{"compound": "Si3Ge:C (P-4m2, [C] = 7.5×10²⁰ cm⁻³, 2.08% of Si sites)", "system": "ordered alloy, periodic array of neutral dopants, site beside 4 Si, at the undoped r2SCAN lattice, site symmetry -42m, no spin-orbit coupling", "method": "TASK on r2SCAN geometries", "remark": "not checked against measurements; another form is close in energy, and other methods may prefer it", "rms electron–impurity matrix element times supercell volume at momentum transfer 0.57 Å⁻¹, 0.21 eV from the band edge [eV Å³]": 67}
{"compound": "GaN (space group P63mc) with 2.08% Si occupancy of the Ga sites (9.2×10²⁰ Si atoms per cm³)", "system": "periodic array of neutral dopants, at the undoped r2SCAN lattice, no spin-orbit coupling", "method": "TASK on r2SCAN geometries", "remark": "not checked against measurements", "rms electron–impurity matrix element times supercell volume at momentum transfer 0.61 Å⁻¹, 1.21 eV from the band edge [eV Å³]": 19}
{"compound": "germanium (space group Fd-3m) substitutionally doped with antimony to 8.1×10²⁰ atoms/cm³ (1.85 atomic percent)", "system": "periodic array of neutral dopants, at the undoped r2SCAN lattice, no spin-orbit coupling, conduction band edge taken at L", "method": "TASK on r2SCAN geometries", "remark": "not checked against measurements", "rms electron–impurity matrix element times supercell volume at momentum transfer 0.64 Å⁻¹, 0.25 eV from the band edge [eV Å³]": 18}
{"compound": "Zn-site-doped ZnO (P63mc, [Be]/([Be]+[Zn]) = 6.25%, N_Be = 2.6×10²¹ cm⁻³)", "system": "periodic array of neutral dopants, at the undoped r2SCAN lattice, no spin-orbit coupling", "method": "HSE06 on r2SCAN geometries", "remark": "not checked against measurements", "rms electron–impurity matrix element times supercell volume at momentum transfer 0.60 Å⁻¹, 1.05 eV from the band edge [eV Å³]": 37}
{"compound": "bulk SnO2 (P42/mnm) in which Cl substitutes for 3.12 mol% of the O (dopant density 1.7×10²¹ cm⁻³)", "system": "periodic array of neutral dopants, at the undoped r2SCAN lattice, site symmetry mm2, no spin-orbit coupling", "method": "HSE06 on r2SCAN geometries", "remark": "not checked against measurements; another form is close in energy, and other methods may prefer it", "rms electron–impurity matrix element times supercell volume at momentum transfer 0.82 Å⁻¹, 1.90 eV from the band edge [eV Å³]": 31}
{"compound": "rhombohedral (R3m) InGaZnO4 in which 6.25% of the Ga is replaced by Ti ([Ti] = 7.7×10²⁰ cm⁻³)", "system": "crystal with Ga and Zn in separate layers, periodic array of neutral dopants, at the undoped r2SCAN lattice, no spin-orbit coupling", "method": "LAK on r2SCAN geometries", "remark": "not checked against measurements", "rms electron–impurity matrix element times supercell volume at momentum transfer 0.60 Å⁻¹, 1.09 eV from the band edge [eV Å³]": 67}
{"compound": "monoclinic β polymorph of Ga2O3 (C2/m) with Ga-site Nb doping (site fraction 8.33%, dopant density 3.2×10²¹/cm³)", "system": "periodic array of neutral dopants, site beside 6 O, at the undoped r2SCAN lattice, site symmetry m, no spin-orbit coupling", "method": "LAK on r2SCAN geometries", "remark": "not checked against measurements; dopant states pin the Fermi level, so the carrier count is an estimate", "rms electron–impurity matrix element times supercell volume at momentum transfer 0.87 Å⁻¹, 1.74 eV from the band edge [eV Å³]": 24}
{"compound": "3C-SiC (F-43m) with Te on 1.56% of the C sites (7.6×10²⁰ cm⁻³)", "system": "periodic array of neutral dopants, at the undoped r2SCAN lattice, no spin-orbit coupling", "method": "r2SCAN", "remark": "not checked against measurements", "rms electron–impurity matrix element times supercell volume at momentum transfer 1.44 Å⁻¹, 0.00 eV from the band edge [eV Å³]": 210}
{"compound": "H-doped SnO2 (P42/mnm, 1.56% of O sites substituted, 8.6×10²⁰ cm⁻³)", "system": "periodic array of neutral dopants, at the undoped r2SCAN lattice, no spin-orbit coupling", "method": "r2SCAN", "remark": "not checked against measurements", "rms electron–impurity matrix element times supercell volume at momentum transfer 0.66 Å⁻¹, 1.28 eV from the band edge [eV Å³]": 190}
{"compound": "Zr-doped SnO2 (P42/mnm, 3.12% of Sn sites substituted, 8.6×10²⁰ cm⁻³)", "system": "periodic array of neutral dopants, at the undoped r2SCAN lattice, no spin-orbit coupling", "method": "HSE06 on r2SCAN geometries", "remark": "not checked against measurements", "rms electron–impurity matrix element times supercell volume at momentum transfer 0.66 Å⁻¹, 1.28 eV from the band edge [eV Å³]": 73}
{"compound": "β-Ga2O3 (space group C2/m) doped with 9.5×10²⁰ cm⁻³ Al substituting for 2.5% of the Ga", "system": "periodic array of neutral dopants, site beside 6 O, at the undoped r2SCAN lattice, site symmetry m, no spin-orbit coupling", "method": "HSE06 on r2SCAN geometries", "remark": "not checked against measurements; another form is close in energy, and other methods may prefer it", "rms electron–impurity matrix element times supercell volume at momentum transfer 0.67 Å⁻¹, 1.19 eV from the band edge [eV Å³]": 26}
{"compound": "bulk InAs (F-43m) in which 3.12% of the indium sites are occupied by tin (impurity density 5.6×10²⁰ cm⁻³)", "system": "periodic array of neutral dopants, at the undoped r2SCAN+rVV10 lattice, no spin-orbit coupling", "method": "r2SCAN", "remark": "not checked against measurements", "rms electron–impurity matrix element times supercell volume at momentum transfer 0.90 Å⁻¹, 1.27 eV from the band edge [eV Å³]": 150}